HSE06 on r2SCAN geometries predicts that a Zn atom (bonded to 4 O at 1.92 to 2.02 Å) in amorphous InGaZnO4 (defect-free, quenched sample 8) (remark: such values missed their lab check; a learned potential made the glass) has a ⁶⁷Zn quadrupolar coupling constant C_Q of 19.0 MHz.